Simulation summary

At the r2SCAN+rVV10 level, CsIn3F6 [Fm-3m] shows a bulk modulus B of 61 GPa.

At the DFT-r2SCAN level, SrGa2N2 [R-3m] shows a bulk modulus B of 122 GPa.

According to r2SCAN+U, LiZnCr(PO4)2 [P3] has a bulk modulus B of 125 GPa.

According to r2SCAN+rVV10, Cs4HfSe4 [P-43n] has a bulk modulus B of 18 GPa.

According to DFT-r2SCAN, Be2W3O8 [P63mc] has a bulk modulus B of 189 GPa.

At the r2SCAN+D4 level, Th2Te5 [Cmcm] shows a bulk modulus B of 42 GPa.

According to r2SCAN+rVV10, CsNbTe2 [P6_3/mmc] has a bulk modulus B of 47 GPa.

According to DFT-r2SCAN, Mg2Cu2Be15 [R-3m] has a bulk modulus B of 108 GPa.

At the DFT-r2SCAN level, calcium iron arsenide [I4/mmm] shows a bulk modulus B of 62 GPa.

According to r2SCAN+rVV10, WONI [Pnma] has a bulk modulus B of 46 GPa.

At the r2SCAN+U level, perovskite ScVO3 shows a bulk modulus B of 202 GPa.

According to DFT-r2SCAN, BaSrSi [Pnma] has a bulk modulus B of 29 GPa.

At the r2SCAN+rVV10 level, germanium monohydride [P-3m1] shows a bulk modulus B of 24 GPa.

According to DFT-r2SCAN, ZnBiSb [P41212] has a bulk modulus B of 40 GPa.

According to r2SCAN+rVV10, RbBeP [P6_3/mmc] has a bulk modulus B of 48 GPa.

According to DFT-PBEsol, Sn2AsS [R-3m] has a bulk modulus B of 67 GPa.

At the DFT-r2SCAN level, B2 RuAl [Pm-3m] shows a bulk modulus B of 222 GPa. In the lab, it shows a bulk modulus of 208 GPa.

At the r2SCAN+U level, SrFeP2O7 [P2_1/c] shows a bulk modulus B of 70 GPa.

At the r2SCAN+rVV10 level, RbCu2I3 [Cmcm] shows a bulk modulus B of 18 GPa.

According to DFT-r2SCAN, Sc4AlO3 [P6_3/mmc] has a bulk modulus B of 140 GPa.

At the DFT-r2SCAN level, lanthanum orthoniobate [P2/c] shows a bulk modulus B of 144 GPa. When LaNbO4 (C2/c) is measured, the bulk modulus is 111 GPa.

At the DFT-r2SCAN level, NiBe3 [P21/m] shows a bulk modulus B of 159 GPa.

At the r2SCAN+rVV10 level, Ta2PtSe2 [I4/mmm] shows a bulk modulus B of 77 GPa.

At the DFT-PBEsol level, MgNi2Ge [Fm-3m] shows a bulk modulus B of 144 GPa.

According to DFT-r2SCAN, Rh3(AsO4)(PO4)2 [Cmcm] has a bulk modulus B of 135 GPa.

At the DFT-r2SCAN level, Cu5AgBe4 [P4/m] shows a bulk modulus B of 149 GPa.

At the r2SCAN+rVV10 level, InGe2SbTe6 [R3] shows a bulk modulus B of 25 GPa.

At the DFT-r2SCAN level, titanium dinitride [P-6m2] shows a bulk modulus B of 247 GPa.

According to DFT-r2SCAN, Sc2SiS [R-3m] has a bulk modulus B of 86 GPa.

According to DFT-r2SCAN, FeAl2N3 [I-4m2] has a bulk modulus B of 198 GPa.

At the DFT-r2SCAN level, BaBi6O [P-3m1] shows a bulk modulus B of 25 GPa.

At the DFT-r2SCAN level, Ti2B2C [R-3m] shows a bulk modulus B of 256 GPa.